Computed values

According to DD-PBE0 on HSE06 geometries, Zr-site Mg (Mg(Zr)) in monoclinic zirconia (charge -1, spin 1/2, about C1 symmetry, nucleus: Zr with 7 O at 2.03 to 2.25 Å, 2.2 Å from the atom with the most spin) (remark: this charge is never the stable one; the isotropic part is numerically unsure by about 3 MHz; the isotropic part lacks core polarization) has an a_iso(⁹¹Zr) of 11.2 MHz.
According to DD-PBE0 on HSE06 geometries, an interstitial H atom (H(i)) in HfZrO4 (HZO) (space group Pc) (polar orthorhombic phase, Hf and Zr in alternate (001) planes, charge 0, spin 1/2, about C1 symmetry, nucleus: Zr with 7 O at 2.05 to 2.25 Å, 3.53 Å from the atom with the most spin) (remark: hardly checked against measurements for such a metal; this charge is never the stable one; much of the isotropic part may be the PAW potential's error; the isotropic part is numerically unsure by about 3 MHz; the orbital term is left out, and may be large; the isotropic part lacks core polarization) has an a_iso(⁹¹Zr) of -13.2 MHz.